r²SCAN+rVV10 run on Bi4SnTe7 (P-3m1), T = 300 K finished: phonon frequency below which 50% of the heat is carried = 25 cm-1, phonon frequency below which 90% of the heat is carried = 85 cm-1